First-principles data

| Formula | Symmetry | Theory | Remark | Energy of mixing ΔE_mix (reference states: YBiO3 and YSbO3, both in space group R3c) [meV atom⁻¹] |
|---|---|---|---|---|
| Y2BiSbO6 | R3 | HSE12s | doubtful: it includes the strain energy of another functional's geometry | 6.152 |